First-principles data

Formula  Symmetry  System  Theory  Work function [eV]
FeSi-type manganese monosilicide(1 1 1) slab  -  top layer Mn, then 3 Si  r²SCAN  4.08
NiPt2(1 0 1) slab  I4/mmm  top layer a half-occupied layer of Ni, then Pt  r²SCAN  4.85
vanadium aluminum carbide MAX phase(10-11) slab  -  top layer Al, then V  r²SCAN  4.25
NiRu3Al4(0 0 1) slab  Pmmm  top layer Ru, then Al  r²SCAN  4.80
Sr3FeRhO7(1 0 1) slab  I4mm  top layer FeO, then O and Sr  r²SCAN  4.17
LaCoAl4(1 0 1) slab  Pmma  top layer Al, then La  r²SCAN  3.81
Sr2Ni3CuSi2(0001) slab  P3m1  top layer a half-occupied layer of Sr, then Cu  r²SCAN  2.68
B2 CoGa(1 1 1) slab  -  top layer Ga, then Co  r²SCAN  4.94
ScNiSn(11-21) slab  P-62m  top layer 2 Ni, then 2 Sc  r²SCAN  3.77
La2CoSi3(20-21) slab  P6/mmm  top layer CoSi3, then 4 La  r²SCAN  3.42
NdNiC2(0 1 1) slab  Amm2  top layer a half-occupied layer of Nd, then Ni  r²SCAN  2.10
Mg6In5Sn(0 1 1) slab  Immm  top layer a half-occupied layer of Mg, then Sn  r²SCAN  3.90
Y2MnCoSi2C(0 0 1) slab  Cm  top layer YSi, then Co  r²SCAN  3.16
CuV6O15(0 0 1) slab  P-1  top layer Cu, then 2 O  r²SCAN  6.31
Ca5Ga3  I4/mcm  (110) surface, ending in Ga over Ca4Ga2  r²SCAN  3.67
YTa6C3S6  C2/m  (001) surface, ending in half a plane of Y over 3 S  r²SCAN  2.61